Calculated properties

With r²SCAN with HSE06 band edges, we obtain for Li on Zn's site in Zn3GaAlSe6 [R3] (remark: further charges may be stable) an unpaired electron count at charge 0 of 1 and an unpaired electron count at charge -1 of 0.00.